Simulation summary

Formula & Symmetry & System & Theory & Remark & Result \\
\hline
In-Ga-Zn oxide (amorphous, 2:1:3 metal atomic ratio) & - & O atom (bonded to 1 Ga and 2 Zn; 1.62 Å from the defect) at interstitial H (charge +1; as a hydroxyl; nearest metals Ga at 2.2 Å, Zn at 2.4 Å, Zn at 2.6 Å, Ga at 2.9 Å and In at 2.9 Å) & LAK on r2SCAN geometries & such values missed their lab check; a learned potential made the glass; the sign means little, as η is near 1 & ¹⁷O quadrupole coupling constant (C_Q) -3.08 MHz \\
amorphous SiO$_2$ with 4.1 OH/nm² & - & loss peak (mostly the O-H stretch of OH bonded to Si) in the infrared difference spectrum (after less before, reacting groups only, field normal to the surface, 20 cm-1 line width) of the step O-H* + O-Ru(C5H5)* → (O)2Ru* + CpH (earlier: RuCp2 binds at O-H and loses Cp as CpH), 1.5 nm² cell & r2SCAN+rVV10 & not checked against measurements; one small patch, and a learned potential made the glass; the product may have lower forms & IR intensity loss per cell (equivalent single line of the same peak height) 31 km/mol \\
tetragonal HfSiO$_4$ & I4$_1$/amd, tetragonal & La substituting for Hf next to a H interstitial defect, charge +1, spin 1/2, about C1 symmetry, nucleus: Si with 4 O at 1.61 to 1.66 Å, 2.83 Å from the atom with the most spin & r2SCAN on HSE06 geometries & the defect's images may have set the spin's place; the isotropic part lacks core polarization & A$_{iso}$(²⁹Si) 13.8 MHz; anisotropic part b of the silicon-29 hyperfine interaction (where A∥ = a + 2b) -0.52 MHz \\
amorphous ternary oxide containing gallium and zinc in a mole ratio of 1 to 5 & - & O atom (neighbours Zn at 1.94 Å (which has 4 O), Zn at 1.96 Å (4 O), Zn at 1.97 Å (4 O), Zn at 1.99 Å (4 O)), defect-free, quenched sample 7, 1 eV broadening, energy scale calibrated to ZnO's measured peak & r2SCAN with half a core hole & not checked against measurements; a learned potential made the glass & O K-edge XAS peak cross-section (1st of 3 peaks) 1.43 Mb; O K-edge XAS peak cross-section (peak 2 of 3) 0.96 Mb; peak absorption cross section σ$_{peak}$ at the oxygen K edge (3rd peak out of 3) 0.64 Mb \\
gas-phase dissociative electron attachment e⁻ + BMe2(Me-amd) → BMe(Me-amd) + CH3⁻ & - & Me-amd: N,N'-dimethylacetamidinato & ωB97M-V//ωB97X-D3(BJ) & not checked against measurements & thermochemical reaction threshold ΔE(0 K) 3.39 eV \\
4-atom Sn cluster on Ru(0001) covered by a full monolayer of H in fcc hollow sites & - & lowest form found, unreacted with the surface & RPBE & the same calculation in r2SCAN+rVV10 missed its lab check; includes the adatoms' reaction with the surface's H & binding energy per atom relative to isolated adatoms (positive = bound) 0.01 eV; detachment energy of one atom to an isolated adatom 0.04 eV \\
baddeleyite (ZrO$_2$) & - & Nb substituting for Zr next to interstitial O, charge -2, spin 1/2, about C1 symmetry, nucleus: Zr with 7 O at 2.05 to 2.38 Å, 3.42 Å from the atom with the most spin & r2SCAN on HSE06 geometries & not checked against measurements & quadrupolar coupling constant of ⁹¹Zr -31.9 MHz \\
(2×2) phase of fcc-site O on Ir(111) at 1/4 ML coverage & - & surface Ir atom (bonded to O and 9 Ir, and to C of the adsorbate; 1.0 Å below the adsorbate-free surface's top heavy atom; one of 2 alike) beside intact adsorbed dicobalt hexacarbonyl tert-butylacetylene, coverage 0.98 per nm² & r2SCAN on r2SCAN+rVV10 geometries & at best metastable, as a reacted form is lower & atoms-in-molecules (AIM) charge on Ir in the ground state 0.24 e; QTAIM charge of Ir in the presence of the core hole, including the hole's charge 0.08 e \\
the aqueous cleavage of the Ge-N bond of Ge(OH)3-NHGeH3 (a cluster model of germanium oxynitride) by water & - & 3 further explicit waters, in pure water, associative path & B3LYP-D4/C-PCM & this method missed its lab check & rise in G at 25 °C evaluated between the same two points as the ωB97M-V barrier 47.8 kJ/mol \\
orthorhombic Mo$_2$C & Pbcn, orthorhombic & vacancy-assisted Hf migration, on Mo's site, paired with a vacancy of Mo, axes a < c < b & DFT-r2SCAN & this method missed its lab check & diffusion activation energy at constant vacancy concentration 2.55 eV \\
trigonal Nb$_2$N & P-31m, trigonal & Ca substituting for Nb & optB86b-vdW on r2SCAN geometries & not checked against measurements & dissolution energy of Ca with elemental bulk Ca and Nb as reference states 1.44 eV \\
bare TiN(100) & - & C atom (bonded to 2 H and O, and to Ti of the surface) of intact adsorbed HCHO, coverage 0.86 per nm² & r2SCAN+rVV10 & - & internuclear distance of the carbon-hydrogen bond 1.10 angstrom; internuclear distance of the carbon-oxygen bond 1.43 angstrom; distance from adsorbate C to the bonded surface Ti atom 2.24 angstrom; z − z(top heavy atom of the adsorbate-free surface) 2.1 angstrom \\
SiH$_3$Cl* → SiH$_2$Cl* + H* over Si-terminated NbSi$_2$(10-12) in the presence of 3.9 N(CH$_3$)$_2$ per nm² & - & 1.53 nm² cell & RPBE//rev-vdW-DF2 & the layer rearranges into a higher form than its reference, and a lower one may exist; any barrier to entering the layer is left out & E$_{TS}$ relative to the gas-phase reactant 0.92 eV \\
amorphous Ga-Zn oxide (Ga:Zn = 1:1) & - & O atom (bonded to 2 Ga and 1 Zn; 3.00 Å from the defect) at interstitial H (charge +1; as a hydroxyl; nearest metals Ga at 2.4 Å, Ga at 2.4 Å, Zn at 2.5 Å, Zn at 2.6 Å and Zn at 2.9 Å) & DFT-r2SCAN & such values missed their lab check; a learned potential made the glass & ¹⁷O quadrupole coupling constant (C_Q) -5.48 MHz; asymmetry parameter η of the electric field gradient tensor 0.71 \\
protolysis of Nb(N(CH$_3$)$_2$)5 by N$_2$H$_4$ in the gas phase, giving Nb(N(CH$_3$)$_2$)4(NH$_2$NH) and HN(CH$_3$)$_2$ & - & - & transition-state theory with Eckart tunneling on PBE0-D3(BJ)//ωB97X-D3(BJ) & the same calculation in ωB97M-V missed its lab check on rates & log10 k at 100 °C (high-pressure limit, k in cm³ molecule⁻¹ s⁻¹) -20.4; log10 k at 200 °C (high-pressure limit, k in cm³ molecule⁻¹ s⁻¹) -19.5; log10 k at 300 °C (high-pressure limit, k in cm³ molecule⁻¹ s⁻¹) -18.8; log10 k at 400 °C (high-pressure limit, k in cm³ molecule⁻¹ s⁻¹) -18.3 \\
amorphous ternary oxide containing gallium and zinc in a mole ratio of 5 to 1 & - & O atom (bonded to 3 Ga at 1.89 to 1.94 Å), defect-free, quenched sample 7 & HSE06 on r2SCAN geometries & such values missed their lab check; a learned potential made the glass & ¹⁷O quadrupole coupling constant (C_Q) 7.09 MHz \\
2H-AlN & - & Ti substituting for Al, charge 0, spin 1/2, about Cs symmetry, nucleus: N with 3 Al at 1.86 to 1.88 Å and 1 Ti at 2.00 Å, 2.0 Å from the atom with the most spin, mean of 2 alike & DD-PBE0 on HSE06 geometries & - & a$_{iso}$(¹⁴N) -2.44 MHz; ¹⁴N dipolar HFCC A$_{dip}$ (A∥ = A$_{iso}$ + 2A_dip) 1.06 MHz; ¹⁴N quadrupole coupling constant e²qQ/h -0.60 MHz; N↑ − N↓ in the atom's Voronoi cell 0.020 electrons \\
melt-quenched amorphous InGaZnO$_4$ (quench rate 3 K/ps) & - & O atom (bonded to 1 In, 1 Ga and 2 Zn; 3.58 Å from the defect) at interstitial H (charge -1; as H on metal; nearest metals Zn at 1.6 Å, Ga at 1.7 Å, Zn at 3.0 Å, Ga at 3.2 Å and In at 3.3 Å) & DFT-r2SCAN & such values missed their lab check; a learned potential made the glass; usually not the lowest form at this charge; the sign means little, as η is near 1 & ¹⁷O quadrupole coupling constant (C_Q) 2.96 MHz; asymmetry parameter η of the electric field gradient tensor 0.92 \\
gas-to-solid reaction forming one TiSi$_2$(s) from Ti(C$_6$H$_6$)$_2$(g) and 2 SiH$_3$CH$_3$(g), with 2 C$_6$H$_6$(g), 2 H$_2$(g) and 2 CH$_4$(g) as by-products & - & - & ωB97M(2) with measured sublimation enthalpies and rev-vdW-DF2's formation energy of the solid & the same calculation in ωB97M-V missed its lab check & change in enthalpy on reaction, ΔH, at 298 K -2.47 eV \\
amorphous Ga-Zn oxide (Ga:Zn = 2:1) & - & O atom (neighbours Ga at 1.89 Å (which has 4 O), Ga at 1.91 Å (5 O), Ga at 1.98 Å (5 O), Zn at 2.12 Å (4 O); 3.74 Å from the defect) at an O vacancy (charge +2; the missing O was bonded to 2 Ga and 1 Zn; nearest metals Zn at 2.2 Å, Ga at 2.9 Å, Ga at 3.4 Å, Ga at 3.4 Å and Zn at 3.4 Å) & HSE06 on r2SCAN geometries & such values missed their lab check; a learned potential made the glass; includes a lasting rearrangement of the glass & ¹⁷O quadrupole coupling constant (C_Q) 3.80 MHz; asymmetry parameter η of the electric field gradient tensor 0.31 \\
In-Ga-Zn oxide (amorphous, 3:2:1 metal atomic ratio) & - & O atom (bonded to 1 In and 2 Ga; 2.59 Å from the defect) at an O vacancy (charge 0; the missing O was bonded to 3 In and 1 Ga; nearest metals In at 1.9 Å, In at 2.1 Å, In at 2.4 Å, Ga at 2.4 Å and Ga at 3.7 Å) & DFT-r2SCAN & not checked against measurements; a learned potential made the glass; it may ionize in a larger cell; with the core hole its sign may differ & initial-state O 1s core-level binding energy shift relative to the O average in the defect-free film -0.35 eV; defect-induced initial-state shift in the O 1s binding energy of the same atom -0.30 eV \\
tetragonal GeO$_2$ & - & Al substituting for Ge next to Al substituting for Ge, in its lowest form at each charge & DFT-HSE06 & the supercell may bias an open shell's anisotropy; not checked against measurements & CTL (0/-1) referenced to the valence band edge, cell volume changed hydrostatically by -1.5% 0.222 eV; CTL (0/-1) referenced to the valence band edge, cell volume changed hydrostatically by +1.5% 0.264 eV; Fermi level above E$_V$ at which the stable charge state changes between 0 and -1, with -2% biaxial strain in the (001) plane 0.218 eV; Fermi level above E$_V$ at which the stable charge state changes between 0 and -1, with +2% biaxial strain in the (001) plane 0.278 eV; ε(0/-1) − E$_{VBM}$ under [100] uniaxial stress at -1% strain 0.245 eV; ε(0/-1) − E$_{VBM}$ under [100] uniaxial stress at +1% strain 0.253 eV \\
cubic SrTiO$_3$ & Pm-3m, cubic & Er substituting for Sr, with the pure elements as reservoirs & DFT-HSE06 & the guest's 4f shell is frozen; not checked against measurements & defect formation energy at mid-gap -1.88 eV; q minimizing the formation energy E$_f$(q) at E$_F$ = E$_g$/2 above the VBM 1 e; formation energy in the +1 charge state with the Fermi level at the valence band maximum -3.55 eV \\
sphalerite-type CdTe & - & As substituting for Te next to Cl substituting for Te, charge 0, atom: Cd with 1 As at 2.54 Å and 2 Te at 2.82 Å, 2.5 Å from the defect & HSE06 ΔSCF on r2SCAN geometries & such values missed their lab check, which had only other elements & Cd 3d core-level shift relative to the perfect crystal 0.02 eV \\